(CH)_S in free-standing monolayer 2H-MoS₂
functional: r2SCAN+rVV10
remark: not checked against measurements
formation energy when neutral (from graphite, H2 gas and α-S): 2.79 eV

Ta_W defect in a free-standing 2H-WS₂ monolayer
functional: HSE06
remark: a lower bound, as the guest's own compounds aren't counted; not checked against measurements
formation energy when neutral (W-rich, with Ta from bcc Ta): -0.50 eV
formation energy when neutral (S-rich, with Ta from bcc Ta): -3.25 eV

Mg on W's site in free-standing monolayer 2H-WSe2
functional: rev-vdW-DF2
remark: a lower bound, as the guest's own compounds aren't counted; not checked against measurements
formation energy when neutral (W-rich, with Mg from hcp Mg): 2.44 eV
formation energy when neutral (Se-rich, with Mg from hcp Mg): 0.96 eV

Au_Se point defect in suspended monolayer 1T-PtSe₂
functional: rev-vdW-DF2
remark: depends on the cell's size; not checked against measurements
formation energy when neutral (from fcc Au and solid Se): 1.96 eV

Y_Mo defect in a free-standing 2H-MoTe₂ monolayer
functional: HSE06
remark: not checked against measurements
formation energy when neutral (from hcp Y and bcc Mo): -0.57 eV

vacancy of Mo beside an adatom of H in free-standing monolayer 2H-MoSe₂
functional: HSE06
remark: a lower bound, as the guest's own compounds aren't counted; not checked against measurements
formation energy when neutral (Mo-rich, with H from H2 gas): 6.24 eV
formation energy when neutral (Se-rich, with H from H2 gas): 3.93 eV

an adatom of K on free-standing monolayer InSe
functional: rev-vdW-DF2
remark: depends on the cell's size; not checked against measurements
formation energy when neutral (from bcc K): -1.28 eV

Ti_ad on free-standing ML h-BN
functional: r2SCAN+rVV10
remark: not checked against measurements
formation energy when neutral (from hcp Ti): 4.03 eV

free-standing monolayer phosphorene with an O adatom
functional: HSE06
remark: not checked against measurements
formation energy when neutral (from O2 gas): -1.99 eV